Simulation summary

Formula & Theory & Result \\
\hline
reaction Zr(N(CH3)2)(Cp)* → Zr(N(CH3)2)* + (Cp)* on Al-terminated D023-ZrAl3(110) & rev-vdW-DF2 & Zr-C distance in the transition state (breaking bond) 4.06 Å; magnitude of the transition state's imaginary frequency (rigid slab) 43 cm-1; net Bader charge on the adsorbate in the transition state 0.03 e; zero-point correction to the forward barrier -0.09 eV \\
reaction Zr(CH3)2Cp2* + H* → Zr(CH3)Cp2* + CH4* on Si-terminated ZrSi2(021) (axes c < a < b) & rev-vdW-DF2 & Zr-C distance in the transition state (breaking bond) 2.46 Å; C-H distance in the transition state (forming bond) 1.56 Å; magnitude of the transition state's imaginary frequency (rigid slab) 1022 cm-1; net Bader charge on the adsorbate in the transition state -0.09 e; zero-point correction to the forward barrier -0.03 eV \\